* AsCu4KS4 (P21, No. 4): r²SCAN elastic constant (C11) 78.3 GPa, elastic constant (C12) 32.6 GPa, elastic constant (C13) 36.4 GPa, elastic constant (C22) 73.2 GPa, elastic constant (C23) 32.5 GPa, elastic constant (C33) 75.7 GPa
* Ga3Ni2RhTi3 (P-62m, No. 189): r²SCAN field gradient Vzz (Ti) -1.19 ×10²¹ V/m², field gradient's asymmetry (Ti) 0.39, quadrupole coupling size (Ti) 7.13 MHz, highest NQR line (Ti) 1.50 MHz, field gradient Vzz (Ni) 3.89 ×10²¹ V/m², field gradient's asymmetry (Ni) 0.00
* AgAmCl6Cs2 (Fm-3m, No. 225): r2SCAN+rVV10 sizes of spin moments (with spin-orbit coupling, Am) 5.54 μB
* GeRhTcTi (F-43m, No. 216): HSE06 calculated band gap 0.61 eV
* As3Ni4SnSr2 (P-4m2, No. 115): r²SCAN formation energy -0.61 eV/atom
* BaCoMg30O32 (P4/mmm, No. 123): r2SCAN+U magnetisation 0.056 T
* Ge2LaMg4 (P42/mnm, No. 136): r²SCAN interband ε2 (3 eV) 15, interband ε2 (5 eV) 6.2
* ZnV2O4 (P1): r2SCAN+U mean Bader basin volume (Zn) 10.0 Å³, mean Bader basin volume (V) 8.1 Å³, mean Bader basin volume (O) 12.2 Å³